compound; case; method; remark; core-level Ru 3d5/2 binding energy (from the Fermi level, calibrated to one measured line) [eV]; core-level Ru 3d5/2 binding-energy shift (relative to the substrate's own line) [eV]
Ru(0001), with a quarter layer of O in hcp hollows (2×2); "surface Ru atom (bonded to O and 9 Ru, and to Sn of the adsorbate; 1.1 Å below the adsorbate-free surface's top heavy atom) beside intact adsorbed Sn(NMe2)4, coverage 0.99 per nm²"; PBEsol ΔSCF on r²SCAN+rVV10 geometries; "its lab check passed, but had no case like this; at best metastable, as a reacted form is lower; a bond of the surface opens"; 279.99; -0.01